Formula & System & Functional & Remark & net Rh GPC at 400 °C [atoms/nm²] \\
\hline
thermal ALD of Rh on Rh(211) using sequential Rh(acac)(cod), O$_{2}$ and H$_{2}$ pulses & doses: 10 Pa for 2 s then 100 Pa for 10 s then 100 Pa for 10 s, with 5 s purges, acac: acetylacetonate, cod: 1,5-cyclooctadiene & a mean-field microkinetic model on RPBE//rev-vdW-DF2 (worse than guessing on published processes) & this model missed its lab check; every site acts as a step edge in the model; the precursor already loosens a ligand as it lands; the model has no sink for the precursor's carbon, so any that stays limits growth; saturation is unsure, as dense layers rebuild the surface; etching; that may be false, as this functional puts deposition too far uphill; the outcome rests on a by-product's vapour pressure, which is very unsure; etching may be this functional's error & -1.8 \\